Calculated properties

Lu2PbI2 [R-3m] by r²SCAN+rVV10 => volume 33.7 Å³ per atom
Mg2GeTe4 [I-42m] by DFT-r2SCAN => energy of formation -0.59 eV per atom
Ga3AlPAs3 [Pmm2], -3% (001) biaxial strain by DFT-r2SCAN => longest distance from Ga to its first shell of neighbours 2.420 Å, strain normal to the (001) plane 2.607 %
ZrAgInAl [Pmmm] by PET-MAD-S 1.6 (machine-learned potential) => shear modulus (Hill average) 48.09 GPa, Young's modulus (Hill average) 122.8 GPa, Poisson's ratio (Hill average) 0.276, longitudinal speed of sound in a polycrystal 4.575 km/s, transverse speed of sound in a polycrystal 2.544 km/s, elastic Debye temperature 315.9 K